Task: estimate the r2SCAN meta-GGA result for VPd2 (Immm).
Answer: position of the reflectivity dip 700 nm and dip reflectivity R$_{dip}$ 59 %

Q: What does r2SCAN meta-GGA give for hexagonal In1 Sn1 Sr1 (P$\bar{6}$m2, #187)?
A: The position of the reflectivity dip is 700 nm and the dip reflectivity R$_{dip}$ is 36 %.

Task: estimate the r2SCAN meta-GGA result for hexagonal Au6 Ge3 La2 (P$\bar{6}$2m, #189).
Answer: position of the reflectivity dip 480 nm and dip reflectivity R$_{dip}$ 44 %

Q: What does r2SCAN meta-GGA give for BaAg2In6 (P4/mmm)?
A: The position of the reflectivity dip is 580 nm and the dip reflectivity R$_{dip}$ is 74 %.